W2ReMoSn2 in Cmcm, #63 was studied in DFT (PBEsol), where its density of states within about 0.4 eV of the Fermi level equals 0.435 states/eV per atom, its shear modulus (Hill average) equals 88.23 GPa, its Young's modulus (Hill average) equals 225.4 GPa, its highest zone-centre vibration of the computed cell equals 236.1 cm⁻¹, its energy of mixing from WMoSn and WReSn in the I4/mmm structure equals -12.71 meV/atom and its Poisson's ratio (Hill average) equals 0.278.

Within DFT-LDA, the (100) surface of SrBe2P2 in I4/mmm (9.1 Å film) (remark: doubtful: the gap is so narrow that the bands may be crossed or inverted) is found to have a theoretical band gap of 0.06 eV.

Within r2SCAN meta-GGA, NbW3 in Immm, #71 is found to have a density of states within about 0.4 eV of the Fermi level of 0.389 states/eV per atom.

Zn-site Bi in zinc metasilicate ilmenite (on 1 of 8 sublattice sites) was studied in DFT (PBEsol), where its substitution energy equals 4.64 eV.

CaNiIn2 in Cmcm was studied in r2SCAN meta-GGA, where its volume equals 21.3 Å³ per atom.

Within DFT (PBEsol), Co-site Pd in ZrCoNiSn in F-43m, #216 (on 1 of 8 sublattice sites) is found to have a density of states within about 0.4 eV of the Fermi level of 0.861 states/eV per atom, a spin polarisation near the Fermi level of 0.59 %, a net spin moment of the cell of 0.101 μB and a largest spin moment on one atom of 0.436 μB.

Within r2SCAN meta-GGA, YCo2P2 in P-3m1 is found to have a density of states within about 0.4 eV of the Fermi level of 0.641 states/eV per atom.

A neutral Nb-on-Ba antisite in Ba2LaNbO6 in R-3 (30-atom cell) was studied in r2SCAN meta-GGA, where its mean outward shift of the defect site's first shell of neighbours equals -0.252 Å and its largest shift of a host atom equals 0.801 Å.

A (10-10) slab of Nb2CoAl3 in P63/mmc, #194 (d_slab = 8.9 Å) was studied in DFT (PBEsol), where its density of states within about 0.2 eV of the Fermi level equals 0.616 states/eV per atom.

Within r2SCAN-L, Sr-site K (4-fold site) in Sr2CuInO3S in P4/nmm, #129 (on 1 of 8 sublattice sites) (remark: doubtful) is found to have a net spin moment of the cell of 0.219 μB and a largest spin moment on one atom of 0.030 μB.

The (110) surface of Ta8Mo in I4/mmm (13.9 Å film) was studied in r2SCAN meta-GGA, where its work function equals 4.83 eV.

Within WC, a (1 1 0) slab of fcc nickel (d_slab = 7.3 Å) (remark: doubtful: it includes the strain energy of another functional's geometry) is found to have a surface energy of 2.67 J/m². Measurements on Ni (Fm-3m) find a mean surface energy of 2.385 J/m² (high temperature, printed temperature unit doubtful).

A (1 0 0) slab of NiAgCu2 in I4/mmm, #139 (d_slab = 9.3 Å) was studied in DFT-LDA (remark: doubtful: it includes the strain energy of another functional's geometry), where its surface energy equals 1.89 J/m².

Within DFT (PBEsol), a film with its surfaces parallel to the (010) planes of Sc3Ta2NbC6 (t_film ≈ 14 Å, surface ∥ parent {11-20}_hex) is found to have a lattice constant a of 5.493 Å, a lattice constant b of 5.567 Å, a mean distance to the nearest neighbour of 2.170 Å and a height between the outermost atoms of 12.66 Å.

A (0 1 0) slab of Sc5Bi in Cmmm, #65 (d_slab = 13.9 Å) was studied in DFT (PBEsol), where its work function equals 3.55 eV.

A (0 1 0) slab of Cd3S2Se in Cc, #9 (d_slab = 10.9 Å) was studied in BLYP+D3, where its electron affinity equals 4.05 eV.

Within r2SCAN meta-GGA, a (1 1 0) slab of ZrNb4Mn5 in P4/mmm, #123 (d_slab = 8.6 Å) is found to have a net moment of 0.53 μB per atom.

A (1 0 0) slab of Pt3Au2Cu4 in C2/m, #12 (d_slab = 12.0 Å) was studied in DFT (PBEsol), where its surface energy equals 1.91 J/m².

Within HSE06 hybrid DFT, Si-site B in Rb2SiS3 in C2/m, #12 (on 1 of 6 sublattice sites) is found to have a theoretical widest gap near the Fermi level of 1.876 eV, a theoretical gap between filled and empty levels of 1.876 eV, a net spin moment of the cell of 1 μB and a largest spin moment on one atom of 0.252 μB.

The (11-20) surface of SrHgPb in P63mc (5.0 Å film) was studied in DFT (PBEsol), where its electron affinity equals 3.16 eV.

The (110) surface of ScZrIrAg in F-43m (4.7 Å film) was studied in r2SCAN meta-GGA, where its surface energy equals 1.29 J/m².

Within r2SCAN meta-GGA, the (010) surface of BeCdSe2 in Pmc21 (13.9 Å film) is found to have a surface energy of 0.44 J/m².

The (100) surface of V3W3Mo2 in Immm (6.1 Å film) was studied in r2SCAN+rVV10+SOC, where its work function equals 4.14 eV.

Ge substituting for Al in AgCuAl2S4 in I-42m (1 in 8) was studied in r2SCAN+rVV10 (remark: doubtful), where its net spin moment of the cell equals 0.111 μB and its largest spin moment on one atom equals 0.020 μB.